Simulation summary

Task: estimate the r²SCAN result for the (N_O–Va_Zn) defect complex in ZnO (zinc oxide) (spin state with total moment 2 μB for defect charge +1 and 1 μB for defect charge 0, metastable form of the defect at charge +1) (remark: one charge is never the lowest (negative U)).
Answer: mass-weighted displacement ΔQ between the charge states (+1/0) 3.36 amu^½ Å and largest displacement of an atom between the charge states (+1/0) 0.20 Å

Q: What does HSE06 give for interstitial O near the interface of amorphous HfO2 on amorphous SiO2 (1.0 Å into the amorphous HfO2 from interface 2, bonded to 2 Hf + 1 O at charge +2, bonded to 2 Hf + 1 Si at charge -2) (remark: one site in one model; a metastable level; this method missed its lab check; includes rebonding)?
A: The mass-weighted displacement ΔQ between the charge states (+2/+1) is 4.7 amu^½ Å.

Q: What does DD-r²SCAN give for Va_Y in cubic yttrium oxide (Y site surrounded by 6 O atoms averaging 2.28 Å away, m_tot(q = +2) = 3 μB, m_tot(q = +1) = 2 μB) (remark: the spin is unsure)?
A: The mass-weighted displacement ΔQ between the charge states (+2/+1) is 2.74 amu^½ Å and the largest displacement of an atom between the charge states (+2/+1) is 0.18 Å.

Task: estimate the HISS result for Al on Hf's site in HfZrO4 (Pc) (net spin 2 μB at charge +1 and 1 μB at charge 0) (remark: the same atoms are lower as another defect).
Answer: mass-weighted displacement ΔQ between the charge states (+1/0) 3.39 amu^½ Å and largest displacement of an atom between the charge states (+1/0) 0.17 Å

Task: estimate the HSE06 result for B_N in cubic BN (boron nitride) (F4̄3m) (net spin moment: 1 μB for charge -1, 0 μB for charge -2).
Answer: mass-weighted displacement ΔQ between the charge states (-1/-2) 0.59 amu^½ Å and largest displacement of an atom between the charge states (-1/-2) 0.09 Å

Q: What does HSE06 give for interstitial O near the interface of amorphous La2O3 on amorphous SiO2 (5.3 Å into the amorphous La2O3 from interface 1, bonded to 3 La + 1 O at charge +2, bonded to 4 La at charge -2) (remark: one site in one model; a metastable level; includes a wider rearrangement of the stack; this method missed its lab check; includes rebonding)?
A: The mass-weighted displacement ΔQ between the charge states (0/-1) is 20.3 amu^½ Å.

Task: estimate the HISS result for Sb_Ga in GaSb (gallium antimonide) (net spin moment: 0 μB for charge +2, 1 μB for charge +1).
Answer: mass-weighted displacement ΔQ between the charge states (+2/+1) 1.97 amu^½ Å and largest displacement of an atom between the charge states (+2/+1) 0.08 Å

Q: What does DD-r²SCAN give for Sn on Al's site in rhombohedral LaAlO3 (R-3c) (net spin 1 μB at charge 0 and 0 μB at charge -1) (remark: one charge is never the lowest (negative U))?
A: The mass-weighted displacement ΔQ between the charge states (0/-1) is 3.10 amu^½ Å and the largest displacement of an atom between the charge states (0/-1) is 0.30 Å.

Q: What does DD-r²SCAN give for In_Al in α-alumina (R3̄c) (net spin moment: 1 μB for charge +1, 0 μB for charge 0)?
A: The mass-weighted displacement ΔQ between the charge states (+1/0) is 1.79 amu^½ Å and the largest displacement of an atom between the charge states (+1/0) is 0.15 Å.

Q: What does r²SCAN give for Hᵢ in α-quartz germanium dioxide (P3₁21) (net spin moment: 1 μB for charge 0, 0 μB for charge -1) (remark: one charge is never the lowest (negative U))?
A: The mass-weighted displacement ΔQ between the charge states (0/-1) is 9.28 amu^½ Å and the largest displacement of an atom between the charge states (0/-1) is 0.86 Å.

Q: What does DD-r²SCAN give for Cl_As in GaAs (gallium arsenide) (net spin moment: 0 μB for charge +2, 1 μB for charge +1) (remark: one charge is never the lowest (negative U))?
A: The mass-weighted displacement ΔQ between the charge states (+2/+1) is 4.50 amu^½ Å and the largest displacement of an atom between the charge states (+2/+1) is 0.57 Å.

Q: What does HSE06 give for an In vacancy near the interface of HfO₂ on an In-terminated InAs(001) surface (6.7 Å into the InAs from interface 2, the lower cation-terminated (001) face of InAs against HfO2, at a site bonded to 4 As) (remark: one site in one model; one charge is only metastable; the defect moves or rebonds away from this site; this method missed its lab check; includes rebonding)?
A: The mass-weighted displacement ΔQ between the charge states (+1/-3) is 25.7 amu^½ Å.

Task: estimate the HSE06 result for the (As_Si–Va_Si) defect complex in 4H-silicon carbide (one Si(h) and one Si(k) site, total magnetic moment 2 μB in charge state +1 and 3 μB in charge state 0, metastable configuration for charge +1) (remark: the same atoms are lower as another defect; may be a broken-symmetry spin state; the spin is unsure).
Answer: mass-weighted displacement ΔQ between the charge states (+1/0) 0.86 amu^½ Å and largest displacement of an atom between the charge states (+1/0) 0.12 Å

Task: estimate the r²SCAN result for the (Va_Ga–Hᵢ) defect complex in β-gallium oxide (C2/m) (Ga site with 4 O ligands, mean bond length 1.84 Å, net spin moment 1 μB when the charge is +1 and 2 μB when it is 0, metastable geometry at charge +1) (remark: may be a broken-symmetry spin state; one charge is never the lowest (negative U); the spin is unsure).
Answer: mass-weighted displacement ΔQ between the charge states (+1/0) 2.20 amu^½ Å and largest displacement of an atom between the charge states (+1/0) 0.16 Å

Task: estimate the HISS result for In on Si's site next to interstitial Ni in diamond cubic Si (Fd-3m) (net spin 0 μB at charge +1 and 1 μB at charge 0).
Answer: mass-weighted displacement ΔQ between the charge states (+1/0) 1.61 amu^½ Å and largest displacement of an atom between the charge states (+1/0) 0.10 Å

Q: What does HSE06 give for Tc on Mg's site in MgO (Fm-3m) (net spin 2 μB at charge +1 and 1 μB at charge 0)?
A: The mass-weighted displacement ΔQ between the charge states (+1/0) is 1.07 amu^½ Å and the largest displacement of an atom between the charge states (+1/0) is 0.10 Å.